First-principles data

[optB88-vdW//r2SCAN+rVV10] amorphous HfO2 with 6.7×10¹⁴ OH/cm², reaction Hf(NMe2)4 → HfC8H24N4(H)* (in which the surface's O-H bond parts, with what it took from the surface in brackets; Hf(NMe2)4 = tetrakis(dimethylamido)hafnium) at a full inhibitor layer of benzoic acid (bound by PhCOOH + OH* → C7H5O2* + H2O; 5.0 per nm²), less one molecule per cell,, 1.19 nm² supercell (remark: not checked against measurements; from a constrained structure, not a true saddle; one patch of a glass that a learned potential made): ΔE‡ relative to the separated reactants = 0.57 eV, energy barrier with respect to the adsorbed state = 1.57 eV
[optB88-vdW//r2SCAN+rVV10] clean (110) surface of tungsten, reaction HfCp(NMe2)3 → C11H22HfN3* + H* (by C-H scission; HfCp(NMe2)3 = (cyclopentadienyl)tris(dimethylamido)hafnium) at a full inhibitor layer of butanethiol (bound by BuSH → C4H9S* + ½ H2; 6.1 per nm²), less one molecule per cell,, 1.48 nm² supercell (remark: not checked against measurements; from a constrained structure, not a true saddle; the reference layer relaxed to a lower form): ΔE‡ relative to the separated reactants = 4.50 eV, energy barrier with respect to the adsorbed state = 5.34 eV, transition-state energy difference between the inhibited and uninhibited surfaces (inhibited − uninhibited, each at its best site) = 7.03 eV
[r2SCAN+rVV10] bare Ru(0001), reaction Ir(acac)3 → C15H20IrO6* + H* (by C-H scission; Ir(acac)3 = tris(acetylacetonato)iridium), 1.57 nm² cell (remark: this method missed its lab check on barriers): ΔE‡ relative to the separated reactants = -3.26 eV
[rev-vdW-DF2//r2SCAN+rVV10] bare TiN(100), reaction [C2H5O]* + Mo(CO)6 → [C2H5O]Mo(CO)5* + CO at a full inhibitor layer of ethanol (bound by EtOH → C2H5O* + ½ H2; 6.7 per nm²), 1.78 nm² cell (remark: not checked against measurements; from a constrained structure, not a true saddle): ΔE‡ relative to the separated reactants = 4.22 eV
[rev-vdW-DF2//r2SCAN+rVV10] bare Cu(111), reaction HfCl4 → HfCl3* + Cl* at a full inhibitor layer of imidazole (bound by imidazole → C3H3N2* + ½ H2; 6.1 per nm²), less one molecule per cell,, 1.48 nm² cell (remark: not checked against measurements): ΔE‡ relative to the separated reactants = 0.74 eV, energy barrier with respect to the adsorbed state = 1.45 eV, transition-state energy difference between the inhibited and uninhibited surfaces (inhibited − uninhibited, each at its best site) = 1.38 eV, energy change of reaction from isolated reactants to adsorbed products = 0.65 eV